r²SCAN, with independent particles predicts that Rh8Sr3B6 [No. 69] has a film's extinction coefficient k at 365 nm of 2.06 and a film's refractive index n at 365 nm of 2.38.

r²SCAN predicts that a Cr3Mo(1 1 2) slab [No. 63] has a work function of 4.15 eV.

r²SCAN+rVV10 gives stannite CdCu2SiTe4 a volume of 27.6 Å³/atom.

HSE predicts that Ag2SrGeS4 [No. 23] has a least vertical distance from the electrons' band to the next, near its edge, in HSE06, up to 5 eV of 1.54 eV.

HSEsol gives HgMg2Te3 [No. 9] an energy of formation of -0.76 eV/atom.

r²SCAN predicts that an In5CdTm2(1 1 2) slab [No. 123] has a surface energy of 0.85 J/m2.

isotropic Eliashberg theory in r²SCAN predicts that ordered NiIn0.2Al0.8 [No. 123] has a superconducting temperature by isotropic Eliashberg theory of 0.0 K.

r²SCAN+rVV10 predicts that HgAlSbTe [R3m] has a volume of 31.6 Å³/atom.

r²SCAN gives Er3CSe2 [No. 71] an energy of formation of -1.61 eV/atom.

linear response in r²SCAN gives Ga3Pt8Pr3 [No. 71] an electron-phonon coupling λ in r2SCAN of 0.87.

r²SCAN predicts that Pd5La3 [No. 63] has a resistivity at 300 K of a square wire 8 nm wide in r2SCAN of 94.8 μΩ cm.

HSE predicts that calcium ferrite-type Al2CaO4 has a lattice thermal conductivity in its best direction at 300 K by the Boltzmann equation in HSE06 of 21.48 W/(m K) and a rise in the lattice thermal conductivity in HSE06 at 300 K with one isotope of each element of 1.08 %.

r²SCAN gives Y2ZnSi [P21/m] a volume of 22.9 Å³/atom.

isotropic Eliashberg theory in r²SCAN predicts that YMgGa3 [I-4m2] (spin-orbit: if heavy) has a superconducting temperature by isotropic Eliashberg theory in r2SCAN, with any correction for spin-orbit coupling of 3.7 K.

HSE predicts that Cd4OS3 [No. 215] has a calculated least direct gap of 1.41 eV.

r²SCAN+rVV10 predicts that SrDy2O4 [Pnma] has a density of 7.83 g/cm³ and an energy above competing phases of -20 meV/atom.

DD-r²SCANH with spin-orbit coupling predicts that LaBiAl2O6 [Imm2] has an excess of the least direct gap over the band gap by DD-r2SCANH of 0.20 eV.

r²SCAN predicts that Y5As4S [No. 71] has a shear modulus of 59 GPa and a Young's modulus of 143 GPa.

r²SCAN+rVV10 predicts that soluble anhydrite (CaSO4) [No. 180] has a bulk modulus of 69 GPa. Experimentally, CaSO4 (anhydrite, Cmcm) has a bulk modulus of 54 GPa.

HSE predicts that Rb3LaSb2O6 [P-3m1] has a calculated band gap of 4.02 eV.

r²SCAN+rVV10, with independent particles gives AgMgGaSe3 [C222] (gap: own, wavelength: 1550, height: 310) a highest principal refractive index at 1550 nm of 2.67.

r²SCAN gives an AlLi(1 1 0) slab [No. 221] a surface energy of 0.60 J/m2.

r²SCAN+U predicts that Mn5Sr5O13 [No. 83] (remark: without scattering by spins) has a lattice thermal conductivity along a at 300 K by the Boltzmann equation in r2SCAN+U of 3.54 W/(m K), a lattice thermal conductivity along b at 300 K by the Boltzmann equation in r2SCAN+U of 3.54 W/(m K), a lattice thermal conductivity along c at 300 K by the Boltzmann equation in r2SCAN+U of 5.09 W/(m K), a lattice thermal conductivity in its best direction at 300 K by the Boltzmann equation in r2SCAN+U of 5.09 W/(m K) and a mean lattice thermal conductivity with one isotope of each element at 300 K by the Boltzmann equation in r2SCAN+U of 4.08 W/(m K).

r²SCANh gives GaSc3O6 [No. 148] an energy of formation of -3.44 eV/atom.

r²SCAN predicts that a ZnSr2S3(0 0 1) slab [No. 62] has a surface energy of 0.52 J/m2.

HSE06 with spin-orbit coupling where it matters, at 300 K predicts that RhAgS2 [No. 160] has a density-of-states mass of the holes in HSE06 of 2.39 mₑ.

r²SCAN gives MAX-phase V2GeC a bulk modulus of 196 GPa. As measured, it has a bulk modulus of 165 GPa (MAX phase).

r²SCAN+U+rVV10 gives Fe9Ca4O17 [No. 1] a net moment of 0.47 μB/atom.

r²SCAN gives the (331) surface of Li2NiGa [F-43m] (no spin) a surface energy of 0.98 J/m2.

isotropic Eliashberg theory in r²SCAN gives BaCu [P63/mmc] a superconducting temperature by isotropic Eliashberg theory in r2SCAN of 0.0 K.

HSE06+D3 gives AgSe6Br2 [No. 2] a share of the heat-carrying phonons' scattering that is by four-phonon collisions at 300 K by the Boltzmann equation in HSE06 of 18.5 % and a free path beyond which half of the heat is carried at 300 K by the Boltzmann equation in HSE06 of 7.9 nm.

strained cells' stresses (r²SCAN) gives CuHg2AlS4 [I-4] a longitudinal modulus, as AMSET was given it of 103 GPa.